{"compound": "Si dangling bond back-bonded to three C atoms near the SiO₂/4H-SiC(11̄00) interface", "system": "0.4 Å into the 4H-SiC from interface 2", "method": "hybrid DFT (HSE06)", "remark": "one site in one model; a nearby site is lower; a lower state of another sort isn't counted; this method failed its lab check", "+1/0 CTL referenced to the 4H-SiC VBM [eV]": 2.41, "thermodynamic charge-transition level ε(+1/0) below the conduction-band minimum of 4H-SiC [eV]": 0.73, "(+1/0) charge transition level above the VBM of amorphous SiO₂ [eV]": 4.91, "depth of the (+1/0) defect level below the conduction band edge of amorphous SiO₂ [eV]": 2.57, "0/-1 CTL referenced to the 4H-SiC VBM [eV]": 2.87, "thermodynamic charge-transition level ε(0/-1) below the conduction-band minimum of 4H-SiC [eV]": 0.27}